We ran HSE06 hybrid DFT on a neutral Rh vacancy in Mg5RhAg in P4/mmm (28-atom cell) and found that its density of states within about 0.4 eV of the Fermi energy is 0.367 states/eV per atom.